Computed values

With MS1, we obtain for Sr2Pt3AgGe4 (C222) a density of states within about 0.4 eV of the Fermi level of 0.444 states/eV per atom.
Calculations on the (100) facet of LaNiAgSi₂ (P4/nmm, #129) (6.3 Å film) with GGA-PBEsol yield a surface energy of 1.58 J/m².
Calculations on a neutral La antisite on the Au site in LaAuGa₂ (R-3m, #166) (32-atom cell, from the pure elements) with HSE (remark: doubtful: it includes the strain energy of another functional's geometry) yield a formation energy of 1.75 eV.
Calculations on IrCuZnGa (I-4m2, #119) with HSE yield a density of states within about 0.2 eV of the Fermi level of 0.234 states/eV per atom and a mean Fermi velocity of 9.167 10⁵ m/s.